HSE06 run on rutile stannic oxide, vacancy on the tin sublattice (V_Sn), charge -1, spin 1/2, about C1 symmetry, nucleus: Sn with 6 O at 1.95 to 2.10 Å, 4.43 Å from the atom with the most spin (remark: the state is in doubt; the isotropic part lacks core polarization) finished: isotropic ¹¹⁹Sn hyperfine coupling constant A_iso = 14.8 MHz, ¹¹⁹Sn dipolar hyperfine coupling T (A∥ = a_iso + 2T) = -0.29 MHz